Computed values

With GGA-PBE, we obtain for CsCl-type ZrRu an elastic modulus C44 of 63.45 GPa, a νH of 0.309, a longitudinal acoustic velocity (polycrystalline average) of 5.632 km/s, an isotropic aggregate VS of 2.960 km/s, a Debye temperature from elastic constants of 379.9 K and a Drude plasma energy ħω_p averaged over directions of 4.972 eV.